CaHg2B6O12 (No. 5) by HSE → static dielectric constant 5.7